Calculated properties

- K₈Na₃Tl₁₃ (R3̄m): r²SCAN plasma frequency 0.77 eV, rms Fermi velocity 2.10 ×10⁵ m/s, resistivity times mean free path 232 ×10⁻¹⁶ Ω m², lowest plasma frequency 0.74 eV, highest plasma frequency 0.78 eV, resistivity times mean free path along best axis 227 ×10⁻¹⁶ Ω m²
- Pd₅Pt₄Au (P4/mmm): r²SCAN plasma frequency 5.95 eV, rms Fermi velocity 3.95 ×10⁵ m/s, resistivity times mean free path 7.03 ×10⁻¹⁶ Ω m², lowest plasma frequency 5.03 eV, highest plasma frequency 6.36 eV, resistivity times mean free path along best axis 5.85 ×10⁻¹⁶ Ω m²
- MgTi4Ir5 (P4/mmm): r²SCAN plasma frequency 3.86 eV, rms Fermi velocity 3.85 ×10⁵ m/s, resistivity times mean free path 15.2 ×10⁻¹⁶ Ω m², lowest plasma frequency 3.35 eV, highest plasma frequency 4.10 eV, resistivity times mean free path along best axis 13.9 ×10⁻¹⁶ Ω m²
- Zr₆InSn (P6̄m2): r²SCAN plasma frequency 2.57 eV, rms Fermi velocity 3.28 ×10⁵ m/s, resistivity times mean free path 25.8 ×10⁻¹⁶ Ω m², lowest plasma frequency 1.96 eV, highest plasma frequency 3.49 eV, resistivity times mean free path along best axis 14.0 ×10⁻¹⁶ Ω m²
- Hf3Zn11 (Immm): r²SCAN plasma frequency 3.57 eV, rms Fermi velocity 4.29 ×10⁵ m/s, resistivity times mean free path 18.5 ×10⁻¹⁶ Ω m², lowest plasma frequency 3.38 eV, highest plasma frequency 3.68 eV, resistivity times mean free path along best axis 17.6 ×10⁻¹⁶ Ω m²
- Fe3Ni3Ga2 (Pmmm): r²SCAN plasma frequency 2.42 eV, rms Fermi velocity 2.49 ×10⁵ m/s, resistivity times mean free path 23.1 ×10⁻¹⁶ Ω m², lowest plasma frequency 2.12 eV, highest plasma frequency 2.88 eV, resistivity times mean free path along best axis 16.6 ×10⁻¹⁶ Ω m²
- Sr₃Pd₃Zn₈ (Immm): r²SCAN plasma frequency 4.56 eV, rms Fermi velocity 6.40 ×10⁵ m/s, resistivity times mean free path 16.2 ×10⁻¹⁶ Ω m², lowest plasma frequency 3.47 eV, highest plasma frequency 5.09 eV, resistivity times mean free path along best axis 13.4 ×10⁻¹⁶ Ω m²
- Y4ZnSeS2 (P2/m): r²SCAN plasma frequency 2.88 eV, rms Fermi velocity 4.54 ×10⁵ m/s, resistivity times mean free path 28.3 ×10⁻¹⁶ Ω m², lowest plasma frequency 2.59 eV, highest plasma frequency 3.32 eV, resistivity times mean free path along best axis 23.1 ×10⁻¹⁶ Ω m²
- Ca₂La₂Sb₂N (I4/mmm): r2SCAN+rVV10 plasma frequency 2.68 eV, rms Fermi velocity 3.94 ×10⁵ m/s, resistivity times mean free path 28.8 ×10⁻¹⁶ Ω m², lowest plasma frequency 1.66 eV, highest plasma frequency 3.07 eV, resistivity times mean free path along best axis 22.9 ×10⁻¹⁶ Ω m²
- K₂Ag₂Te₃ (Cmcm): r2SCAN+rVV10 plasma frequency 0.64 eV, rms Fermi velocity 2.49 ×10⁵ m/s, resistivity times mean free path 322 ×10⁻¹⁶ Ω m², lowest plasma frequency 0.25 eV, highest plasma frequency 0.95 eV, resistivity times mean free path along best axis 158 ×10⁻¹⁶ Ω m²
- Mn₂FeRuN₄ (P1): r²SCAN plasma frequency 1.84 eV, rms Fermi velocity 1.75 ×10⁵ m/s, resistivity times mean free path 27.6 ×10⁻¹⁶ Ω m², lowest plasma frequency 1.47 eV, highest plasma frequency 2.07 eV, resistivity times mean free path along best axis 23.1 ×10⁻¹⁶ Ω m²
- Sr₃Ag₇Ge₄ (C2/m): r²SCAN plasma frequency 3.13 eV, rms Fermi velocity 4.84 ×10⁵ m/s, resistivity times mean free path 25.2 ×10⁻¹⁶ Ω m², lowest plasma frequency 2.30 eV, highest plasma frequency 4.21 eV, resistivity times mean free path along best axis 14.1 ×10⁻¹⁶ Ω m²